## clean (0001) face of Al2O3 in the alpha phase, intact adsorbed Si2Cl6, coverage 0.73 per nm²
r2SCAN on r2SCAN+rVV10 geometries results
remark: at best metastable, as a reacted form is lower
change in vacuum level on adsorption (after minus before): -0.61 eV

## amorphous InGaZnO4 (cooled at 270 K/ps), 13 O atoms (those within 4 Å of the defect) at an O vacancy holding one H (charge +1; as H on metal; the missing O was bonded to 1 In, 1 Ga and 1 Zn; nearest metals Ga at 2.0 Å, In at 2.1 Å, Zn at 2.7 Å, In at 3.1 Å and Ga at 3.4 Å)
r2SCAN results
remark: not checked against measurements; a learned potential made the glass; without the cell's charged background, about 0.2 eV higher per unit of positive charge
average defect-induced change in the initial-state O 1s binding energy of the same atoms: 0.14 eV

## pristine p(2×2)-reconstructed Si(100) with buckled dimers, C atom (bonded to O and Mo; C-O 1.14 Å, C-Mo 2.07 Å; one of 3 alike) of intact adsorbed Mo(CO)6, coverage 0.85 per nm²
PBEsol ΔSCF on r2SCAN+rVV10 geometries results
remark: its lab check passed, but had no case like this; at best metastable, as a reacted form is lower; less sure, as electrons probably drifted into a level that the hole pulls down
C 1s core-level binding energy (CLBE, from the surface's pre-adsorption vacuum level, aligned to one measured peak): 292.07 eV

## elementary step N(CH3)2* → CH3NCH2* + H* on the N-terminated (10-11) surface of ε-phase TaN
RPBE//rev-vdW-DF2 results
remark: not checked against measurements
reaction energy E_rxn, non-interacting separate adsorbates: -0.79 eV